First-principles data

| formula | case | method | remark | initial-state In 1s binding-energy shift (relative to its element's mean in the defect-free film) [eV] | initial-state In 1s binding-energy shift (relative to the same atom without the defect) [eV] |
|---|---|---|---|---|---|
| low-density a-InGaZnO$_4$ (ρ = 4.75 g/cm³) | In atom (with a share of the trapped electrons; neighbours O at 2.14, 2.14 and 2.18 Å; nearest metal In at 2.96 Å; 1.87 Å from the defect) at an O vacancy (charge 0; the missing O was bonded to 3 In; nearest metals In at 1.9 Å, In at 2.0 Å, In at 3.0 Å, Zn at 3.3 Å and In at 3.6 Å) | DFT-r2SCAN | not checked against measurements; a learned potential made the glass; with the core hole its sign may differ | 0.06 | 0.07 |